## Ca2CdWO6 (R3)
PBEsol results
average electron effective mass: 1.13 m₀

## Rb2ZnO2 (No. 139)
PBEsol results
average electron effective mass: 0.53 m₀

## Cs2AgPBr6 (No. 225)
AM05 results
average electron effective mass: 0.23 m₀

## Rb4SeSO6 (No. 156)
PBEsol results
remark: doubtful
average electron effective mass: 2.40 m₀

## LiAgSO4 (No. 82)
HSE06 results
average electron effective mass: 0.63 m₀

## Ba3Ti2O7 (I4/mmm)
vdW-DF-C09 results
average electron effective mass: 0.61 m₀

## SrBiBS4 (C2/m)
PBEsol results
remark: doubtful
average electron effective mass: 0.41 m₀

## LiAgPbF6 (No. 149)
r2SCAN results
average electron effective mass: 0.77 m₀

## ScNiAs (No. 216)
EV93 results
remark: doubtful
average electron effective mass: 1.08 m₀

## Pd3MgO6 (No. 65)
LDA results
remark: doubtful: the gap is so narrow that the bands may be inverted
average electron effective mass: 1.11 m₀

## SrCaBiSbO6 (No. 146)
vdW-DF3-opt2 results
average electron effective mass: 0.56 m₀

## In2SnO5 (Cmcm)
PBEsol results
average electron effective mass: 0.20 m₀

## Ga4P2AsSb (P-42m)
TASK results
average electron effective mass: 0.13 m₀

## Zn5STe4 (No. 160)
r2SCAN results
average electron effective mass: 0.17 m₀

## Rb2ScGaBr6 (R-3)
PBEsol results
remark: doubtful
average electron effective mass: 0.96 m₀

## GaIn2B2N5 (No. 8)
PBEsol results
average electron effective mass: 0.22 m₀

## LaAs2O4Br (No. 123)
vdW-DF-cx results
remark: doubtful: the gap is so narrow that the bands may be inverted
average electron effective mass: 0.15 m₀

## Zn2PtO4 (Cmmm)
LDA results
average electron effective mass: 0.29 m₀

## Al4As3Sb (No. 115)
r2SCAN+SOC results
remark: doubtful
average electron effective mass: 0.25 m₀

## AlGaTe3 (No. 11)
r2SCAN+rVV10 results
average electron effective mass: 0.28 m₀

## AgZnVSO3 (No. 1)
BLYP results
average electron effective mass: 1.61 m₀

## Li2Ca4PNSe2 (I4/mmm)
PBEsol results
average electron effective mass: 0.25 m₀

## SrSiP2 (No. 122)
r2SCAN results
average electron effective mass: 0.53 m₀

## Cs5AuO2Te (P4/mmm)
PBEsol results
remark: doubtful
average electron effective mass: 0.57 m₀

## Mg4Se3Te (No. 160)
BEEF-vdW results
average electron effective mass: 0.20 m₀

## ScCN2F (Cmcm)
LDA results
average electron effective mass: 0.51 m₀

## In3Ga2Al2P7 (No. 119)
r2SCAN results
average electron effective mass: 0.32 m₀

## Al2InB2As5 (Cm)
PBEsol+D3(BJ) results
remark: doubtful: the gap is so narrow that the bands may be inverted
average electron effective mass: 0.29 m₀

## BiRhBr6 (No. 5)
rVV10 results
average electron effective mass: 1.16 m₀

## Cs2PtS2 (No. 71)
PBEsol results
remark: doubtful
average electron effective mass: 0.96 m₀

## CsAg2I3 (Immm)
r2SCAN results
average electron effective mass: 0.27 m₀

## SrPbF4 (No. 166)
r2SCAN results
average electron effective mass: 0.60 m₀